First-principles data

We ran HSE06@PBE on the (11-20) surface of LiBC in P63/mmc (5.5 Å film) and found that its EA is 2.99 eV.